Q: What does DFT (r2SCAN) give for the Co-B pair (Co on Cu's site and interstitial B) in Cu [Fm-3m] (108-site supercell, 1.83 Å apart, sharing 4 host neighbours, B beside 5 Cu) (remark: the functionals find different magnetic states; a lower filling of the d orbitals may be missing)?
A: The magnetic moment of Co is 1.29 μB and the magnetic moment of B is 0.05 μB.